Simulation summary

[rev-vdW-DF2] bare Cu(111) substrate, ordered monolayer of the alcohol C8H18O (R-OH → RO* + ½ H2, R = octyl) (remark: this kind of calculation missed its lab check): SAM packing density with the lowest energy per adsorbate (3.64 vs 4.55 vs 5.21) = 3.64 molecules/nm²